HSE06@PBE predicts that In4Ga3BN8 (space group Pm) has a computed band gap of 1.32 eV. PBE gives SrSc2PbO6 (space group P4/mmm, no. 123) (at 9 GPa) a computed band gap of 0.00 eV.